DFT results

## orthorhombic Al2MgPdPt2Zr3 (Amm2)
PBEsol results
N(E) within ~0.2 eV of EF: 0.554 states/eV per atom

## trigonal Co3Ru (10-10) (P-3m1), film thickness 4.4 Å
r²SCAN results
N(E) within ~0.2 eV of EF: 0.954 states/eV per atom
spin polarization near the Fermi level: -51.58 %
largest atomic spin magnetic moment: 2.111 μB

## tetragonal In4SbTe3 (100) (I4/mmm), film thickness 6.1 Å
PBEsol results
N(E) within ~0.2 eV of EF: 0.283 states/eV per atom

## tetragonal IrPt (100) (P4/nmm), film thickness 8.2 Å
r²SCAN results
N(E) within ~0.2 eV of EF: 1.446 states/eV per atom

## RhPt2Pd8 (C2/m), (001) surface, 11.8 Å film
r2SCAN+SOC results
N(E) within ~0.2 eV of EF: 1.805 states/eV per atom

## MgY2Ag, (110) film, about 10 Å thick
rev-vdW-DF2 results
N(E) within ~0.2 eV of EF: 1.080 states/eV per atom

## LiSe2Zr, (11-20) thin film, ~11 Å thick, outermost Se replaced by Te
MGGAC results
N(E) within ~0.2 eV of EF: 0.317 states/eV per atom

## SrIn8 (I4/mmm)
r2SCAN+D4 results
N(E) within ~0.2 eV of EF: 0.420 states/eV per atom